Task: estimate the DD-PBE0 on HSE06 geometries result for Tc on In's site in bixbyite In2O3 (Ia-3) (charge +3, spin 1/2, on the In site with 6 O at a mean 2.19 Å, about C2 symmetry, nucleus: In with 6 O at 2.10 to 2.34 Å, 3.4 Å from the atom with the most spin, mean of 2 alike) (remark: the isotropic part lacks core polarization).
Answer: indium-115 isotropic HFC constant 95.2 MHz and b(¹¹⁵In) (A∥ = a + 2b) 5.64 MHz

Task: estimate the r2SCAN on HSE06 geometries result for In on the P site in ZB indium phosphide (charge +3, spin 1/2, about Cs symmetry, nucleus: In with 4 P at 2.54 to 2.61 Å, 5.8 Å from the atom with the most spin, mean of 2 alike) (remark: this charge is never the stable one; the isotropic part lacks core polarization; in a test radical the isotropic part was over 25% off the all-electron value).
Answer: indium-115 isotropic HFC constant 57.9 MHz and b(¹¹⁵In) (A∥ = a + 2b) 9.26 MHz

Q: What does PBEsol on HSE06 geometries give for In at the Sn position adjacent to In at the Sn position in rutile tin dioxide (charge -1, spin 1/2, about Cs symmetry, nucleus: In with 6 O at 2.09 to 2.25 Å, part of the defect, 2.25 Å from the atom with the most spin) (remark: the isotropic part lacks core polarization)?
A: The indium-115 isotropic HFC constant is -66.4 MHz and the b(¹¹⁵In) (A∥ = a + 2b) is -1.27 MHz.

Q: What does DFT-HSE06 give for S at the O position adjacent to In at the Hf position in baddeleyite-type hafnium oxide (charge 0, spin 1/2, on the O site with 3 Hf at a mean 2.08 Å, about C1 symmetry, nucleus: In with 5 O at 2.07 to 2.38 Å and 1 S at 2.36 Å, part of the defect, 2.36 Å from the atom with the most spin) (remark: this charge is never the stable one; the isotropic part lacks core polarization)?
A: The indium-115 isotropic HFC constant is 51.6 MHz and the b(¹¹⁵In) (A∥ = a + 2b) is 9.80 MHz.

Task: estimate the PBEsol on HSE06 geometries result for Li at the Zn position adjacent to Hf at the In position in IGZO (InGaZnO$_{4}$) (P2/m) (Ga and Zn ordered in rows, charge +1, spin 1/2, on the In site with 6 O at a mean 2.19 Å, about C1 symmetry, nucleus: In with 6 O at 2.16 to 2.23 Å, 4.63 Å from the atom with the most spin) (remark: the isotropic part lacks core polarization).
Answer: indium-115 isotropic HFC constant -21.3 MHz and b(¹¹⁵In) (A∥ = a + 2b) 0.64 MHz